Simulation summary

With r2SCAN meta-GGA, we obtain for the 193Ir Mössbauer spectrum of ScHfIrGa (P4mm) an isomer shift against Ir metal (Ir) of 1.29 mm/s.
With r2SCAN meta-GGA, we obtain for 193Ir Mössbauer spectroscopy of Ir₂Fe₃Y₂B₄ (Fmmm, orthorhombic) an isomer shift against Ir metal (Ir) of 0.28 mm/s.
With r2SCAN meta-GGA, we obtain for 193Ir Mössbauer spectroscopy of IrNiCe₂ (P2₁/m, monoclinic) an isomer shift against Ir metal (Ir) of 3.06 mm/s.
Calculations on 193Ir Mössbauer spectroscopy of Al₉Ir₂Y₃ (Immm, orthorhombic) with r2SCAN meta-GGA yield an isomer shift against Ir metal (Ir) of -0.03 mm/s.
Calculations on the 193Ir Mössbauer spectrum of ScIr4Sn6 (I-42m) with r2SCAN meta-GGA yield an isomer shift against Ir metal (Ir) of -0.68 mm/s.
With r2SCAN meta-GGA, we obtain for 193Ir Mössbauer spectroscopy of IrNb₂Ti (Ama2, orthorhombic) an isomer shift against Ir metal (Ir) of 1.81 mm/s.
With r2SCAN meta-GGA, we obtain for 193Ir Mössbauer spectroscopy of Ir₂MgB₂ (Fddd, orthorhombic) an isomer shift against Ir metal (Ir) of 1.00 mm/s.
Calculations on 193Ir Mössbauer spectroscopy of Zn₂Ir₄ZrMg (P4/mmm, tetragonal) with r2SCAN meta-GGA yield an isomer shift against Ir metal (Ir) of -0.38 mm/s.